formula	space group	method	remark	result
Zr6FeAl2H10	P-62c	r²SCAN	-	unscreened plasma frequency 1.34 eV; v_F,rms 1.61 ×10⁵ m/s; ρ_0 × λ 48.2 ×10⁻¹⁶ Ω m²; minimum unscreened plasma frequency 1.18 eV; maximum plasma energy ħω_p 1.62 eV; best-axis ρλ 32.7 ×10⁻¹⁶ Ω m²
Cu2InVSe4	No. 40	r²SCAN	-	principal component of the electric field gradient at the indium site -4.16 ×10²¹ V/m²; In quadrupolar asymmetry parameter η_Q 0.13; magnitude of C_Q(In) 77.6 MHz; In NQR frequency ν_NQR (highest line) 12.9 MHz; principal component of the electric field gradient at the vanadium site -1.15 ×10²¹ V/m²; V quadrupolar asymmetry parameter η_Q 0.88
Na2Sc2Bi2O	No. 139	r²SCAN	-	ε_2 at 0.5 eV excluding the intraband (Drude) term 12; ε_2 at 0.75 eV excluding the intraband (Drude) term 10; ε_2 at 1 eV excluding the intraband (Drude) term 8.1; ε_2 at 1.25 eV excluding the intraband (Drude) term 6.7; ε_2 at 1.5 eV excluding the intraband (Drude) term 6.9; ε_2 at 2 eV excluding the intraband (Drude) term 5.8
Ca8PtAu2	No. 12	r²SCAN	-	worst-axis resistivity scaling figure of merit ρ_0 × λ 38.1 ×10⁻¹⁶ Ω m²
Ca2Rh2Al3	No. 12	r²SCAN	metallic, and in good metals electrons carry most of the heat	ratio of bulk modulus to shear modulus 1.90; longitudinal sound velocity 5.41 km s⁻¹; shear sound velocity 3.01 km s⁻¹; mean sound speed 3.35 km s⁻¹; Debye temperature θ_D 368 K; glass limit of κ_lat 0.87 W/(m·K)
SrGeSe3	No. 14	r2SCAN+rVV10	-	shortest Ge–Se bond length 2.34 Å; shortest Sr–Se bond length 3.18 Å
BaNbO2N	P4/mmm	r²SCAN	-	m*_DOS (electrons) 0.83 m0; effective density of states in the conduction band at 300 K 1.9e+19 per cm³; energy separation between the two lowest conduction bands 0.07 eV; m_h 0.35 m0; hole density-of-states effective mass 0.43 m0; N_V (300 K) 7e+18 per cm³
ScCuAu2	No. 59	r²SCAN	-	ε_2 at 3 eV excluding the intraband (Drude) term 10; ε_2 at 5 eV excluding the intraband (Drude) term 8.7